First-principles data

* Si(110):H (1 H on each outermost Si), one impact of a neutral 25 eV Ar atom, incident along the surface normal, aim point 0.1 Å from the topmost Si, trajectory 0.91 Å from H (1.2 Å above the top) and 0.10 Å from a top Si, T = 0 K, at peak force on the projectile: r2SCAN molecular dynamics (remark: one trajectory, not a mean) F<sub>net</sub> on the projectile 32.9 eV/Å, d(projectile–nearest Si) 1.56 Å, signed depth of the projectile from the uppermost host atom (positive downward) -1.31 Å, projectile KE 7.79 eV
* Ge(100)-(2×1) with Cl-saturated dimers (1 Cl on each dimer Ge), one impact of a neutral 25 eV Ar atom, normal incidence (polar angle 0°), impact parameter 0.1 Å to the highest atom (Cl), 0.10 Å to Cl 2.0 Å above the top and 0.69 Å to Ge at the top, slab temperature 0 K, at the force maximum on the projectile: r2SCAN molecular dynamics (remark: one trajectory, not a mean) F<sub>net</sub> on the projectile 36.8 eV/Å, d(projectile–nearest Cl) 1.57 Å, signed depth of the projectile from the uppermost host atom (positive downward) -3.30 Å, projectile KE 4.03 eV
* β-Si3N4(0001) with 6.0 F and 6.0 NH per nm², one impact of a neutral 25 eV Ar atom, incident along the normal, aimed at a point 0.1 Å from the highest Si atom, on a line that passes 0.93 Å from F 1.1 Å above the top and 0.10 Å from Si 0.1 Å below the top, slab at 0 K, at the moment of the greatest force on the projectile: r2SCAN molecular dynamics (remark: one trajectory, not a mean) F<sub>net</sub> on the projectile 21.7 eV/Å, d(projectile–nearest F) 1.68 Å, signed depth of the projectile from the uppermost host atom (positive downward) -2.18 Å, projectile KE 14.24 eV